* hexagonal La2O3 (P-3m1), Y on La's site next to Zr on La's site, charge 0, spin 1/2, about Cs symmetry, nucleus: La with 7 O at 2.39 to 2.79 Å, 3.5 Å from the atom with the most spin, mean of 2 alike: PBEsol on HSE06 geometries (remark: this charge is never the stable one) Voronoi spin population of the atom 0.070 electrons
* monoclinic hafnium oxide (P2_1/c), Br(O) defect, charge +2, spin 1/2, on the O site with 3 Hf at a mean 2.08 Å, about C1 symmetry, nucleus: Hf with 7 O at 2.06 to 2.31 Å and 1 Br at 2.86 Å, 2.17 Å from the atom with the most spin: PBEsol on HSE06 geometries (remark: this charge is never the stable one) Voronoi spin population of the atom -0.005 electrons
* 3C-silicon carbide, Cu(Si) defect, 3C polytype, charge 0, spin 3/2, about Td symmetry, nucleus: Si with 4 C at 1.89 Å, 5.34 Å from the atom with the most spin, mean of 12 alike: DD-PBE0 on HSE06 geometries Voronoi spin population of the atom -0.001 electrons
* diamond cubic silicon (Fd-3m), Te(Si)–Te(Si), charge +1, spin 1/2, about C3v symmetry, nucleus: Si with 3 Si at 2.33 to 2.35 Å and 1 Te at 2.57 Å, 4.88 Å from the atom with the most spin, mean of 3 alike: r²SCAN on HSE06 geometries (remark: probably depends on the cell's size) Voronoi spin population of the atom 0.012 electrons
* hafnon (hafnium silicate), Y(Hf)–N(O), charge 0, spin 1, about Cs symmetry, nucleus: Y with 7 O at 2.19 to 2.38 Å and 1 N at 2.68 Å, part of the defect, 2.68 Å from the atom with the most spin: DD-PBE0 on HSE06 geometries Voronoi spin population of the atom 0.013 electrons
* rutile germanium dioxide (P4_2/mnm), Fe(Ge) defect, charge +1, spin 3/2, about D2h symmetry, nucleus: Fe with 6 O at 1.84 to 1.88 Å, part of the defect and with the most spin: PBEsol on HSE06 geometries (remark: not a gapped ground state in this method) Voronoi spin population of the atom 2.007 electrons
* HfZrO4 (Pc), Ti on Hf's site next to Y on Zr's site, polar orthorhombic phase, Hf and Zr in alternate (001) planes, charge 0, spin 1/2, about C1 symmetry, nucleus: Hf with 7 O at 2.09 to 2.25 Å, 2.11 Å from the atom with the most spin: r²SCAN on HSE06 geometries (remark: a lower, rearranged state exists) Voronoi spin population of the atom -0.006 electrons
* alpha-gallium nitride, V(Ga)–Mn(Ga), charge +2, spin 5/2, about Cs symmetry, nucleus: Mn with 4 N at 1.68 to 1.87 Å, part of the defect and with the most spin: PBEsol on HSE06 geometries (remark: a state with opposed spins is lower; the ground state is unsure; not a gapped ground state in this method) Voronoi spin population of the atom 1.767 electrons
* zinc-blende Si0.5Ge0.5, O(i)–F(i), an ordered alloy, charge 0, spin 1/2, about Cs symmetry, nucleus: Si with 4 Ge at 2.39 to 2.40 Å, 5.95 Å from the atom with the most spin: DD-PBE0 on HSE06 geometries (remark: this charge is never the stable one; sensitive to the k-mesh) Voronoi spin population of the atom 0.020 electrons
* monoclinic ZrO2 (P21/c), Cl on O's site next to La on Zr's site, charge -1, spin 1/2, on the O site with 3 Zr at a mean 2.09 Å, about C1 symmetry, nucleus: La with 6 O at 2.24 to 2.47 Å and 1 Cl at 2.78 Å, part of the defect, 3.66 Å from the atom with the most spin: DFT-HSE06 Voronoi spin population of the atom 0.003 electrons, atomic d spin population ρd (PAW sphere) 0.001 electrons
* wurtzite aluminum nitride (P6_3mc), Li(Al)–Ca(Al), charge 0, spin 1/2, about C1 symmetry, nucleus: N with 1 N at 1.39 Å, 2 Al at 1.99 to 2.01 Å, 1 Li at 2.04 Å and 1 Ca at 2.48 Å, with the most spin: r²SCAN on HSE06 geometries Voronoi spin population of the atom 0.401 electrons
* C-type yttrium oxide, O(i)–H(i), charge 0, spin 1/2, about C1 symmetry, nucleus: Y with 7 O at 2.25 to 2.36 Å, 2.25 Å from the atom with the most spin: r²SCAN on HSE06 geometries (remark: this charge is never the stable one) Voronoi spin population of the atom -0.007 electrons
* zinc-blende gallium phosphide (F-43m), H(i)–V(P), charge -1, spin 1/2, about Cs symmetry, nucleus: Ga with 1 H at 2.29 Å and 3 P at 2.39 to 2.40 Å, with the most spin: DD-PBE0 on HSE06 geometries Voronoi spin population of the atom 0.328 electrons
* α-quartz SiO2 (P3221), Mg on Si's site next to S on O's site, charge -1, spin 1/2, about C1 symmetry, nucleus: S with 1 Si at 2.08 Å and 1 Mg at 2.53 Å, part of the defect and with the most spin: DFT-HSE06 Voronoi spin population of the atom 0.778 electrons, s contribution to the site's PAW-sphere spin magnetisation 0.017 electrons, p-orbital spin population in the atom's PAW sphere 0.473 electrons, atomic d spin population ρd (PAW sphere) 0.003 electrons
* diamond (carbon), Mo(C) defect, charge -1, spin 1/2, about D2d symmetry, nucleus: C with 4 C at 1.50 to 1.56 Å, 2.59 Å from the atom with the most spin, mean of 8 alike: r²SCAN on HSE06 geometries Voronoi spin population of the atom 0.008 electrons
* zinc-blende gallium arsenide, V(As)–Sn(Ga), charge +1, spin 1/2, about Cs symmetry, nucleus: Ga with 4 As at 2.45 to 2.46 Å, 7.85 Å from the atom with the most spin: DFT-HSE06 (remark: this charge is never the stable one) Voronoi spin population of the atom 0.025 electrons, s contribution to the site's PAW-sphere spin magnetisation 0.006 electrons, p-orbital spin population in the atom's PAW sphere 0.013 electrons, atomic d spin population ρd (PAW sphere) 0.002 electrons
* β-silicon nitride, Si(N)–Ge(Si), charge +2, spin 1/2, on the N site with 3 Si at a mean 1.74 Å, about Cs symmetry, nucleus: Si with 3 N at 1.72 to 1.75 Å, 2.5 Å from the atom with the most spin, mean of 2 alike: DFT-HSE06 Voronoi spin population of the atom 0.170 electrons, s contribution to the site's PAW-sphere spin magnetisation 0.024 electrons, p-orbital spin population in the atom's PAW sphere 0.057 electrons, atomic d spin population ρd (PAW sphere) 0.010 electrons
* diamond-cubic germanium, V(Ge)–Sb(Ge), at the measured lattice, charge 0, spin 1/2, about Cs symmetry, nucleus: Ge with 3 Ge at 2.47 to 2.57 Å, 3.64 Å from the atom with the most spin, mean of 2 alike: DD-PBE0 on HSE06 geometries Voronoi spin population of the atom 0.020 electrons